Q: What does r²SCAN+U+rVV10 give for Mn2PdO6 (P-31m)?
A: The energy separation to the next valence band of the same spin is 0.19 eV.